{"compound": "HfTiN₂", "space_group": "P3̄m1", "method": "SevenNet-0 (machine-learned potential)", "volume [Å³/atom]": 11}
{"compound": "PbSnSeTe", "space_group": "P4/mmm", "system": "(001) plane strained biaxially by +3%", "method": "PBEsol", "volume [Å³/atom]": 32}
{"compound": "MgSr2TeO6", "space_group": "P4/mmm", "system": "at 4 GPa", "method": "r2SCAN+D4", "volume [Å³/atom]": 12}
{"compound": "RuCo5", "space_group": "P-3m1", "method": "PBE", "volume [Å³/atom]": 11}
{"compound": "Hg5Se4Te", "space_group": "I-4m2", "system": "+1% uniaxial strain along [001]", "method": "MACE-MPA-0 (machine-learned potential)", "volume [Å³/atom]": 32}
{"compound": "Mg₈S₅Se₃", "space_group": "P3m1", "method": "PBEsol", "volume [Å³/atom]": 24}
{"compound": "Cd₄HgTe₅", "space_group": "I4̄", "method": "MACE-MPA-0 (machine-learned potential)", "volume [Å³/atom]": 37}
{"compound": "VSnS2Se2", "space_group": "P-3m1", "method": "PBE+D3(BJ)", "volume [Å³/atom]": 21}